First-principles data

Formula	Space group	Functional	MLIP-relaxed volume [Å3/atom]	Formation energy ΔEf with structures relaxed and evaluated by a machine-learned interatomic potential [eV/atom]	ΔE_MLIP vs. competing phases (all phases MLIP-relaxed) [meV per atom]
monoclinic Ba₂AuIn	P2₁/m	the learned potential PET-MAD, at its own relaxed structure and not DFT's	37.32	-0.645	77
LiMgBe3N3	R-3m	the learned potential PET-MAD, at its own relaxed structure and not DFT's	7.38	-1.118	12